We ran r2SCAN meta-GGA on Co4Cr2O9 (space group P321) and found that its K_0 is 263 GPa.

We ran r2SCAN meta-GGA on ordered In0.5Ga0.25Al0.25P (space group I-42m) and found that its K_0 is 78 GPa.

When Ga4BiSb3 (space group R3m) is calculated with r2SCAN meta-GGA, the K_0 is 50 GPa.

When CsI2Cl5 (space group P21/m) is calculated with r2SCAN+rVV10, the K_0 is 14 GPa.

When BaAg9 (space group C2/m) is calculated with GGA-PBEsol, the K_0 is 64 GPa.

We ran r2SCAN+rVV10 on Cu2AuTaTe4 (space group P-42m) and found that its K_0 is 37 GPa.

When Rb2HTeI (space group R3m) is calculated with r2SCAN+rVV10, the K_0 is 11 GPa.

We ran r2SCAN+rVV10 on KScS2 (space group R-3m) and found that its K_0 is 56 GPa.

We ran r2SCAN+U on K5CuO2(O2) (space group Cc) and found that its K_0 is 33 GPa.

We ran r2SCAN+U on Cr(IO3)(SeO3) (space group P3) and found that its K_0 is 50 GPa.

We ran r2SCAN meta-GGA on LiZr2ON2 (space group I4/mmm) and found that its K_0 is 221 GPa.

When BaBi2O4 (space group P-1) is calculated with r2SCAN+rVV10, the K_0 is 40 GPa.